Simulation summary

Q: What does DFT (r2SCAN) give for an Au atom occupying a Cr lattice site in rock-salt chromium(III) nitride (space group Fm3̄m) (1 in every 16 substituted) (remark: not the ground state)?
A: The substitution energy is 6.11 eV.

Q: What does DFT (r2SCAN) give for Os substituting for Fe in TiNbFe4 (space group F-43m) (1 in 16) (remark: doubtful)?
A: The substitution energy is -0.37 eV.

Q: What does DFT (r2SCAN) give for a Te atom occupying a S lattice site (site 5 of 5) in trigonal Zn₅HgS₅Se (space group P3m1) (1 in every 20 substituted)?
A: The substitution energy is 1.21 eV.

Task: estimate the DFT (r2SCAN) result for Sc substituting for Nb in Ba3SrNb2O9 (space group P-3m1) (1 in 4).
Answer: substitution energy 3.65 eV

Q: What does DFT (r2SCAN) give for an As atom occupying a Si lattice site (8-fold site) in rhombohedral Rh₃ScSi₇ (space group R3̄c) (1 in every 28 substituted)?
A: The substitution energy is 1.07 eV.

Task: estimate the optPBE-vdW result for an As atom occupying a Te lattice site (site 1 of 3) in monoclinic AlBa₂Te₄ (space group P2₁/m) (1 in every 16 substituted) (remark: doubtful: it includes the strain energy of another functional's geometry).
Answer: substitution energy 1.75 eV

Q: What does PET-MAD-S 1.6 (machine-learned potential) give for a Na atom occupying a Cs lattice site in rhombohedral Au₃K₂CsSb₂ (space group R3̄m) (1 in every 4 substituted)?
A: The substitution energy is 0.82 eV.

Task: estimate the DFT (PBEsol) result for a Sb atom occupying a Se lattice site (site 4 of 6) in triclinic CaAsSe₃ (space group P1) (1 in every 18 substituted).
Answer: substitution energy 1.12 eV

Q: What does SOGGA11 give for a Pt atom occupying an Au lattice site (site 1 of 4) in rhombohedral Sn₆InCuAu₄ (space group R3) (1 in every 8 substituted) (remark: doubtful: it includes the strain energy of another functional's geometry)?
A: The substitution energy is -0.92 eV.

Q: What does hybrid DFT (HSE06) give for a Ti atom occupying a Zn lattice site in chalcopyrite zinc germanium diarsenide (space group I4̄2d) (1 in every 8 substituted) (remark: doubtful: it includes the strain energy of another functional's geometry)?
A: The substitution energy is 0.27 eV.

Task: estimate the PET-OMat-S (machine-learned potential) result for a Sb atom occupying a Ge lattice site in hexagonal dinickel germanide (space group P6₃/mmc) (1 in every 12 substituted).
Answer: substitution energy 0.79 eV

Q: What does DFT (r2SCAN) give for a Cr atom occupying a vanadium lattice site in tetragonal Pd₂Pt₉V (space group P4/mmm) (1 in every 4 substituted) (remark: doubtful: the cells may be in different spin or electronic states, so their differences needn't come from the stated change)?
A: The substitution energy is 0.40 eV.